Computed values

At the r²SCAN+rVV10 level, CsMoSb (P63/m) shows a ΔE_f of -0.24 eV per atom. At the r2SCAN level, a (100)-oriented surface of magnesium cadmium antimonide (Mg₂CdSb₂) (Ibca) shows a surface energy γ of 0.49 J/m^2.